Computed values

DFT (LDA) run on intermetallic MnPt₈ (I4/mmm) (remark: doubtful: it includes the strain energy of another functional's geometry) finished: heat of formation = -0.1 eV per atom
DFT-PBEsol run on NiV₂Te₄ (nickel vanadium telluride) (C2/m) finished: heat of formation = -0.3 eV per atom
DFT-r2SCAN run on Pb3S2Cl2 (C2/m) finished: heat of formation = -1.0 eV per atom
DFT (LDA) run on Ge₂Sn (P4/nmm) finished: heat of formation = 0.2 eV per atom